Simulation summary

Ti in place of one Al atom 1.1 Å below the Al-terminated Al3Ti(110) surface | r2SCAN+rVV10 on rescaled rev-vdW-DF2 geometries (remark: the same calculation in rev-vdW-DF2 missed its lab check on pure metals) | E$_f$(Ti_Al) with respect to solid Ti and Al 0.34 eV | energy of the impurity at this site relative to the same kind of site 4.0 Å deep (negative means more stable here) 0.02 eV
reactant complex of the gas-phase ligand exchange SiH3N(CH3)2 + Zn(C2H5)2 → SiH2(CH2CH3)(N(CH3)2) + ZnH(C2H5), singlet | ωB97X-D3(BJ) | zinc–hydrogen distance for the bond that the reaction forms 3.29 Å | Mayer bond order of the Zn–H bond formed in the reaction 0.00
gas-phase pre-insertion complex of MoCl$_5$ and SiF$_2$ leading to Mo(SiClF$_2$)Cl$_4$, doublet | ωB97X-D3(BJ) | S − S(separated reactants) at 298 K and 1 bar -166.7 J/(mol K) | internuclear distance R(Mo–F) of the additional bond between the two reactant fragments 2.23 Å | Mo-F MBO (additional reactant–reactant bond) 0.26 | sum of Hirshfeld charges on the atoms of the first reactant 0.11 e | net spin population on the first reactant fragment 0.98
clean Cu(111), reaction [C5H7O2]* + HfCp2Cl2 → Cl* + [C5H7O2]Hf(C5H5)2Cl* (HfCp2Cl2 = dichlorobis(cyclopentadienyl)hafnium) at a full inhibitor layer of acetylacetone (enol) (bound by Hacac → C5H7O2* + ½ H2; 2.7 per nm²), 1.48 nm² cell | optB88-vdW//r2SCAN+rVV10 (remark: not checked against measurements; a higher saddle may lie on the way; an unconfirmed saddle) | E$_{TS}$ − E(separated reactants) -0.12 eV | ΔE‡ (from the adsorbed state) 0.91 eV
gas-phase ion-pair formation e⁻ + TiCl3(OMe) → TiCl3⁻ + OCH3⁺ (rearranged) + e⁻ | PBE0-D3(BJ)//ωB97X-D3(BJ) (remark: not checked against measurements) | 0 K thermochemical threshold energy 9.21 eV
amorphous In-Ga-Zn oxide (In:Ga:Zn = 1:3:6), Zn atom (neighbours O at 1.88, 1.93 and 2.04 Å; H at 1.74 Å; nearest metal Zn at 2.96 Å; 1.74 Å from the defect) at interstitial H (charge 0; as H on metal; nearest metals Zn at 1.7 Å, Zn at 1.7 Å, Ga at 2.8 Å, Zn at 2.8 Å and Zn at 3.1 Å) | LAK on r2SCAN geometries (remark: a learned potential made the glass; the structure isn't a minimum in HSE06; this form is never the stable one in HSE06) | site-projected s spin magnetisation (PAW sphere) -0.014 electrons | n$_p$↑ − n$_p$↓ within the atomic PAW sphere 0.007 electrons | d spin density integrated over the atom's PAW sphere 0.078 electrons
TiN (Fm-3m), free-standing 0.64 nm thick (100) film, 3 atomic layers, with 5.6 N atoms/nm² adsorbed in an ordered layer on the top face | r2SCAN meta-GGA (remark: the adsorbed layer is unstable against desorbing as molecules) | Fermi-level DOS normalized per conductor atom 0.382 states/(eV atom)
a free-standing (110) film of 8 cation layers cut from monoclinic (P21/c) Hf0.5Zr0.5O2, Hf and Zr in alternate planes, at -1.5% biaxial strain, bare | r2SCAN+rVV10 (remark: not checked against measurements) | effective coordination number in cation layer 7, counted from the surface with the higher vacuum level 6.5 | effective coordination number in cation layer 8, counted from the surface with the higher vacuum level 5.4
interstitial H in amorphous In-Ga oxide (In:Ga = 1:2), mean over samples | HISS (remark: a learned potential made the glass; not checked against measurements) | thermodynamic transition level (+1/-1) below E$_C$ (most favorable site per charge state, only hydride configurations at q = -1) -0.38 eV | (+1/-1) charge transition level below the conduction band minimum, between the most stable site of each charge state -0.17 eV
amorphous In-Ga-Zn oxide (In:Ga:Zn = 1:1:4), Zn atom (bonded to 4 O at 1.94 to 2.08 Å), defect-free, quenched sample 4 | HSE06 on r2SCAN geometries (remark: such values missed their lab check; a learned potential made the glass) | ⁶⁷Zn NQCC (C_Q) -13.6 MHz
monoclinic gallium oxide, point defect Nb$_{\mathrm{Ga}}$, in its lowest form at each charge | HSE06 hybrid DFT (remark: not checked against measurements) | lowest principal value of the force dipole tensor at defect charge q = +2, Fermi level at the top of the valence band (positive when it dilates the crystal) 4.5 eV | P$_2$ (principal elastic dipole components ordered P$_1$ ≤ P$_2$ ≤ P$_3$, positive = expansive), q = +2, E$_F$ = E$_{VBM}$ 8.0 eV | P$_{max}$(q = +2, E$_F$ = E$_{VBM}$), largest eigenvalue of the elastic dipole tensor (positive = expansion) 8.2 eV
beta-ZrF$_4$ ($\bar{1}$11), reaction Zr(CH3)3* + F* + Al(CH3)3(g) → Zr(CH3)4* + AlF(CH3)2(g) at a top Zr atom (originally bonded to 6 F), 1.80 nm² cell | r2SCAN+rVV10 (remark: not checked against measurements) | reaction energy of the ligand's uptake 1.70 eV